DFT results

1. amorphous InGaZnO4 generated with a cooling rate of 3 K/ps, H atom (neighbours Zn at 1.59 Å (which has 4 O), Ga at 1.74 Å (4 O); nearest O at 2.36 and 2.46 Å) at interstitial H (charge -1; as H on metal; nearest metals Zn at 1.6 Å, Ga at 1.7 Å, Zn at 3.0 Å, Ga at 3.2 Å and In at 3.3 Å): LAK on r2SCAN geometries (remark: such values missed their lab check, which had only other elements; a learned potential made the glass; usually not the lowest form at this charge) electric quadrupole coupling constant C_Q of the ²H nucleus 0.092 MHz, quadrupole asymmetry parameter η 0.16